[r2SCAN meta-GGA] AlIrRhHf [I4̄m2, tetragonal]: unscreened plasma energy of free electrons = 4.97 eV, least unscreened plasma energy over polarisations = 1.28 eV, lowest plasmon = 18.43 eV, sunlight absorbed by an opaque piece = 44 %, daylight through a 10 nm film = 24 %, width of hyperbolic range = 1.34 eV
[r2SCAN+rVV10] C₁₈H₃₂O₂₂Y₂ [P1̄, triclinic]: elastic constant (C24) = -2.7 GPa, elastic constant (C25) = -3.1 GPa, elastic constant (C26) = -15.7 GPa, elastic constant (C34) = 7.0 GPa, elastic constant (C35) = -5.7 GPa, elastic constant (C36) = -11.4 GPa
[r2SCAN meta-GGA] GaMo₂TiC₂ [P6₃/mmc, hexagonal]: mean Bader basin volume (Ti) = 7.7 Å³, mean Bader basin volume (Mo) = 13.8 Å³, mean Bader basin volume (Ga) = 16.0 Å³, mean Bader basin volume (C) = 10.4 Å³
[r2SCAN meta-GGA] Au₃Ca [P6₃/mmc, hexagonal]: field gradient Vzz (Ca) = -0.72 ×10²¹ V/m², field gradient's asymmetry (Ca) = 0.00, quadrupole coupling size (Ca) = 0.714 MHz, highest NQR line (Ca) = 0.153 MHz
[r2SCAN meta-GGA] CuAgOS [P2₁/m, monoclinic]: mean Bader basin volume (Ag) = 18.4 Å³, mean Bader basin volume (Cu) = 9.7 Å³, mean Bader basin volume (O) = 11.5 Å³, mean Bader basin volume (S) = 21.0 Å³
[r2SCAN meta-GGA] Al₄Rh₃Ni [P4/mmm, tetragonal] (remark: metallic, and in good metals electrons carry most of the heat): electronic thermal conductivity by Wiedemann Franz at 300 K = 91 W/(m K), bulk over shear modulus = 2.06, longitudinal sound speed = 6.63 km/s, transverse sound speed = 3.60 km/s, mean sound speed = 4.02 km/s, Debye temperature = 510 K, minimum lattice thermal conductivity = 1.4 W/(m K)
[r2SCAN meta-GGA] La3PtSi2 [Pnma]: states at Fermi level with spin-orbit coupling = 0.48 per eV per atom, cohesive energy with spin-orbit coupling = 5.28 eV/atom
[r2SCAN with spin–orbit coupling] Al₂MnHf [Cmcm, orthorhombic]: magnetic anisotropy constant = 2.27 MJ/m³, magnetic anisotropy energy = 0.94 meV per magnetic atom, magnetic anisotropy field = 12 T, magnetic hardness parameter = 3.42, bound on the energy product = 48 kJ/m³, spin magnetisation = 0.49 T
[r2SCAN meta-GGA] GaCoCe [C2/m, monoclinic]: elastic constant (C11) = 117 GPa, elastic constant (C12) = 61.4 GPa, elastic constant (C13) = 58.4 GPa, elastic constant (C22) = 164 GPa, elastic constant (C23) = 54.7 GPa, elastic constant (C33) = 209 GPa
[r2SCAN+rVV10] MnNpSe4 [P2/m]: hole mass within layers = 0.86 m_e, hole density of states mass = 1.6 m_e, effective density of valence states at 300 K = 5.1e+19 per cm³, distance to the next valence band of its spin = 0.06 eV, distance to the valence top of the other spin = 0.25 eV
[r2SCAN meta-GGA] RuCrTaTi [P4mm, tetragonal]: plasma frequency = 4.83 eV, rms Fermi velocity = 5.27 ×10⁵ m/s, resistivity times mean free path = 11.8 ×10⁻¹⁶ Ω m², lowest plasma frequency = 4.27 eV, highest plasma frequency = 5.09 eV, resistivity times mean free path along best axis = 10.8 ×10⁻¹⁶ Ω m²
[r2SCAN meta-GGA] Zn₁₂AgMg₁₆ [Cm, monoclinic]: energy of formation = -0.08 eV/atom
[r2SCAN meta-GGA] Au₃Ca₂Sr [P4/mmm, tetragonal] (remark: metallic, and in good metals electrons carry most of the heat): electronic thermal conductivity by Wiedemann Franz at 300 K = 55 W/(m K), bulk over shear modulus = 2.43, longitudinal sound speed = 3.07 km/s, transverse sound speed = 1.58 km/s, mean sound speed = 1.77 km/s, Debye temperature = 181 K, minimum lattice thermal conductivity = 0.41 W/(m K)
[r2SCAN meta-GGA] Co₇Fe [Immm, orthorhombic]: energy of formation = -0.05 eV/atom
[r2SCAN meta-GGA] Pt₂TbGe₂ [P4/nmm, tetragonal]: permittivity at 633 nm (ε1) = -4.2, permittivity at 633 nm (ε2) = 14
[r2SCAN meta-GGA] Al₈Fe₄Sm [I4/mmm, tetragonal]: states at the Fermi level = 0.51 per eV per atom